Calculated properties

Task: estimate the rigid-ion Morse (force field) result for cubic BaTiO3 (-2.4% (001) biaxial strain).
Answer: strain energy per atom 10.41 meV per atom and ⟨σ∥⟩ (tension positive) -5.632 GPa

Task: estimate the optB88-vdW result for HfTiCu (Cmmm, No. 65).
Answer: average DOS within approximately ±0.2 eV of the Fermi level 0.616 states/eV per atom

Q: What does HSE give for In2Ga3Al2Sb7 (R3m)?
A: The theoretical energy band gap is 0.54 eV.

Task: estimate the r²SCAN result for CrWCo10 (Cm, No. 8) (remark: doubtful: it includes the strain energy of another functional's geometry).
Answer: heat of formation 0.16 eV/atom

Task: estimate the r²SCAN result for La3Cu4Ge4 (I-43m, No. 217).
Answer: average DOS within approximately ±0.4 eV of the Fermi level 0.503 states/eV per atom

Task: estimate the DFT-LDA result for Pb3SSe2 (P-3m1, No. 164) (-0.75% (0001) biaxial strain).
Answer: strain energy per atom 0.815 meV per atom and ⟨σ∥⟩ (tension positive) -0.670 GPa

Task: estimate the r²SCAN result for ZrNbGe (I4/mmm, No. 139).
Answer: density 7.642 g/cc, mean NN distance 2.776 Å, a-axis length 3.864 Å, c-axis length 14.95 Å and mean distance between the niobium site and the 8 closest atoms 2.762 Å

Q: What does r2SCAN-L give for Al2Te3 (C2/c)?
A: The average DOS within approximately ±0.2 eV of the Fermi level is 0.260 states/eV per atom.

Task: estimate the HSE result for ordered In0.75Ga0.25As0.75Sb0.25 (Cm, No. 8).
Answer: theoretical energy band gap 0.00 eV

Q: What does WC give for Pt2Cu2Zn (R-3m, No. 166)?
A: The theoretical energy band gap is 0.00 eV.

Q: What does TASK give for CrAu2 (Pnma, No. 62) (at p = 6 GPa)?
A: The average DOS within approximately ±0.4 eV of the Fermi level is 0.399 states/eV per atom and the highest spin magnetic moment among all atomic sites is 3.989 μ_B.

Q: What does GFN1-xTB (tight binding) give for 4H-SiC (P63mc, No. 186) (+4.5% shear deformation between [1-100] and [11-20])?
A: The hole conductivity effective mass (directional harmonic mean) is 1.019 m₀, the strain energy per atom is 9.767 meV per atom and the shearing stress (τ) is 6.152 GPa.
Experiment gives unstrained SiC (4H, P63mc) a hole mass of 1 m_e (density-of-states).

Q: What does HSE give for Fe3AlInSi3 (P-1, No. 2) ((001) biaxial strain, ε∥ = +2%, ε⊥ = 0)?
A: The theoretical min. direct gap is 1.109 eV and the ⟨σ∥⟩ (tension positive) is 7.854 GPa.

Task: estimate the r²SCAN result for TaRu (Imma, No. 74).
Answer: heat of formation -0.28 eV/atom

Q: What does r²SCAN give for Cs2CdSe2 (Ibam, No. 72)?
A: The electron effective mass is 0.28 m₀.

Q: What does r²SCAN give for fluorite TiO2?
A: The bulk modulus K is 275 GPa.
Experiment gives TiO2 (rutile, P42/mnm) a bulk modulus of 213.6 GPa (single crystal, 298 K, isothermal, ultrasonic).

Q: What does BLYP give for MnZn12 (Im-3, No. 204)?
A: The net magnetization is 0.20 μ_B/atom.

Task: estimate the r²SCAN result for SrLaAgSe3 (C2/m) (+1.5% biaxial strain in the (010) plane).
Answer: volume per atom 28.8 A^3/atom

Task: estimate the TM result for Mo4Nb (I4/m, No. 87).
Answer: average DOS within approximately ±0.2 eV of the Fermi level 0.511 states/eV per atom

Task: estimate the GGA-PBEsol result for AgSc4AlSe8 (P-42m) (+2.4% uniaxial strain along [100]) (remark: doubtful).
Answer: hole conductivity effective mass (directional harmonic mean) 1.110 m₀

Q: What does PET-OMat-S (machine-learned potential) give for Fe4Co8Ga3Si (Pm-3m)?
A: The heat of formation is -0.27 eV/atom.

Task: estimate the r²SCAN result for Ta2MoO8 (Cmm2, No. 35).
Answer: d_max from Mo to its first coordination shell 1.908 Å

Task: estimate the HSE result for RbInAs (C2/m, No. 12) (remark: doubtful).
Answer: electron effective mass 0.21 m₀

Q: What does r²SCAN give for Ca2Au4GaGe3 (P-4m2, No. 115) (at p = 8 GPa)?
A: The a-axis length is 4.182 Å, the c-axis length is 10.77 Å, the density is 10.18 g/cc, the mean NN distance is 2.630 Å, the shortest center-to-vertex distance in the Au coordination polyhedron is 2.426 Å and the d_max from Au to its first coordination shell is 2.563 Å.